Formula	Symmetry	Case	Theory	Remark	Result
Y7RuI12	R-3, rhombohedral	zirconium incorporated on the yttrium sublattice (6-fold site), substituted fraction x = 1/14	DFT (r2SCAN)	doubtful	electron spin polarization in an energy window around E_F -9.57 %; total magnetic moment per cell 6.351 μ_B
Y2CoAl	P4/mmm, tetragonal	(1 1 0)-oriented surface, 4.8 Å thick layer	hybrid DFT (HSE06)	doubtful	electron spin polarization in an energy window around E_F -44.22 %
GdPt2Ge2	P4/nmm, tetragonal	(1 0 0)-oriented surface, 6.4 Å thick layer	DFT (r2SCAN)	doubtful	electron spin polarization in an energy window around E_F -0.14 %
HfCoAl2	P4/mmm, tetragonal	neutral boron interstitial, 32-atom host supercell	hybrid DFT (HSE06)	doubtful	electron spin polarization in an energy window around E_F -12.53 %; total magnetic moment per cell 6.241 μ_B
Ag4Cu4PO5	C2, monoclinic	close dopant pair	DFT (r2SCAN)	-	electron spin polarization in an energy window around E_F -11.48 %; largest local spin magnetic moment μ_spin 0.619 μ_B
LaFeO3	R-3c	(11-20) surface, 5.4 Å film	DFT (PBEsol)	doubtful	electron spin polarization in an energy window around E_F -73.26 %
CoAgCu5	R3m	(11-20) surface, 6.5 Å film	DFT (PBEsol)	-	electron spin polarization in an energy window around E_F -38.72 %; largest local spin magnetic moment μ_spin 1.785 μ_B
Ti2FeRh5B2	P4/mbm, tetragonal	neutral rhodium vacancy (4-fold site), 40-atom host supercell	r2SCAN+rVV10	doubtful	electron spin polarization in an energy window around E_F -8.95 %; total magnetic moment per cell 20.02 μ_B
Fe5Co3Pt2	P4/mmm	(110) surface, 7.7 Å film	HISS	doubtful	electron spin polarization in an energy window around E_F 5.57 %
MnCu3Al4	P4/mmm, tetragonal	(1 1 0)-oriented surface, 4.1 Å thick layer	DFT (r2SCAN)	doubtful	electron spin polarization in an energy window around E_F -25.70 %
CoPt3	P4/mmm, tetragonal	(1 1 0)-oriented surface, 7.7 Å thick layer	MS-PBEl	-	electron spin polarization in an energy window around E_F -5.81 %; largest local spin magnetic moment μ_spin 2.154 μ_B
Sc2Co3Al	R-3m, rhombohedral	neutral cobalt-on-aluminum antisite defect, 24-atom host supercell	DFT (r2SCAN)	-	electron spin polarization in an energy window around E_F -29.44 %; total magnetic moment per cell 10.42 μ_B; largest local spin magnetic moment μ_spin 1.647 μ_B
Co4CuGa5	P4/mmm	(110) surface, 4.0 Å film	DFT (PBEsol)	doubtful	electron spin polarization in an energy window around E_F -67.80 %
Sc2TiSnN	P4/mmm, tetragonal	iron incorporated on the tin sublattice, 12.5% Fe doping	hybrid DFT (HSE06)	-	electron spin polarization in an energy window around E_F -3.41 %; largest local spin magnetic moment μ_spin 3.097 μ_B
Mg15Co	P-6m2, hexagonal	zinc incorporated on the magnesium sublattice (site 5 of 5), substituted fraction x = 1/45	DFT (r2SCAN)	-	electron spin polarization in an energy window around E_F -9.22 %; largest local spin magnetic moment μ_spin 1.954 μ_B
MnAu2Ag	I-4m2, tetragonal	(1 0 0)-oriented surface, 6.0 Å thick layer	hybrid DFT (HSE06)	doubtful	electron spin polarization in an energy window around E_F -13.16 %
FeRuCo4Ga8	P4/mmm, tetragonal	-	DFT (r2SCAN)	doubtful	electron spin polarization in an energy window around E_F -22.80 %; mixing energy relative to FeCo2Ga4 and RuCo2Ga4 in the I4/mmm structure -1.602 meV/atom
Ba2EuCu6Al3	C2/m	-	hybrid DFT (HSE06)	-	electron spin polarization in an energy window around E_F -1.95 %; largest local spin magnetic moment μ_spin 6.987 μ_B; mixing energy relative to BaCu2Al and EuCu2Al in the R-3m structure 5.252 meV/atom
VTe5	Cmcm, orthorhombic	atomically thin sheet, 1-layer	rVV10	doubtful	electron spin polarization in an energy window around E_F 38.06 %
Hf2Mn3Fe	R-3m, rhombohedral	-	DFT (PBEsol)	-	electron spin polarization in an energy window around E_F 11.71 %; largest local spin magnetic moment μ_spin 1.511 μ_B
U2PN2	P-3m1	(10-11) surface, 5.8 Å film	DFT (PBEsol)	-	electron spin polarization in an energy window around E_F 77.67 %
C15 HfCo2	Fd-3m, cubic	-	DFT (r2SCAN)	doubtful: two programs disagree under PBEsol	electron spin polarization in an energy window around E_F -24.37 %
La2Cu2O5	Pbam, orthorhombic	iron incorporated on the copper sublattice, substituted fraction x = 1/8	DFT (r2SCAN)	doubtful	electron spin polarization in an energy window around E_F 3.60 %; total magnetic moment per cell 4.51 μ_B
Pt2Ni3	I4/mmm, tetragonal	(1 0 1)-oriented surface, 5.3 Å thick layer	hybrid DFT (HSE06)	-	electron spin polarization in an energy window around E_F -1.22 %; largest local spin magnetic moment μ_spin 1.261 μ_B
Cr2Rh3	I4/mmm, tetragonal	neutral chromium-on-rhodium antisite defect (next to 4 Cr and 8 Rh), 25-atom host supercell	DFT (r2SCAN)	-	electron spin polarization in an energy window around E_F 22.65 %; total magnetic moment per cell 24.4 μ_B; largest local spin magnetic moment μ_spin 2.560 μ_B
V3Rh5	Amm2, orthorhombic	neutral vanadium vacancy (site 2 of 3), 32-atom host supercell	hybrid DFT (HSE06)	-	electron spin polarization in an energy window around E_F 14.74 %; largest local spin magnetic moment μ_spin 2.078 μ_B
CoNi5Cu4	P4/mmm, tetragonal	(1 1 0)-oriented surface, 5.2 Å thick layer	DFT (PBEsol)	doubtful	electron spin polarization in an energy window around E_F -70.11 %
Y6VO12	R-3, rhombohedral	neutral lithium interstitial, 38-atom host supercell	DFT (r2SCAN)	-	electron spin polarization in an energy window around E_F -19.62 %; largest local spin magnetic moment μ_spin 0.112 μ_B
ScMn2Al5	I4/mmm, tetragonal	(1 0 0)-oriented surface, 3.9 Å thick layer	DFT (PBEsol)	-	electron spin polarization in an energy window around E_F 2.49 %; largest local spin magnetic moment μ_spin 3.126 μ_B
FeCo3Ge	Cmcm, orthorhombic	(0 1 0)-oriented surface, 14.1 Å thick layer	DFT (PBEsol)	-	electron spin polarization in an energy window around E_F -30.53 %; largest local spin magnetic moment μ_spin 2.688 μ_B
Ra2VNbO6	I4/mmm, tetragonal	gadolinium incorporated on the radium sublattice, substituted fraction x = 1/6	DFT (PBEsol)	not the ground state	electron spin polarization in an energy window around E_F -4.23 %; largest local spin magnetic moment μ_spin 6.771 μ_B
LaIrCoO6	P312, trigonal	neutral iridium self-interstitial, 27-atom host supercell	DFT (r2SCAN)	-	electron spin polarization in an energy window around E_F -40.56 %; total magnetic moment per cell 6 μ_B; largest local spin magnetic moment μ_spin 0.789 μ_B